chlorinated monoclinic HfO2(-111), with 2.3 terminal Cl and 6.9 bridging Cl per nm², bis(ethylbenzene)molybdenum adsorbed, 1.31 nm² cell, gas at 10 Pa
functional: transition-state theory on HSE06-D3(BJ)//r²SCAN+rVV10
remark: not checked against measurements; an electron probably moves on adsorption; includes the strain of a crowded layer; its electronic state is in doubt
log10 of the equilibrium fractional coverage of the molecular (non-dissociated) precursor state at 250 °C, ignoring its reactions: -6.0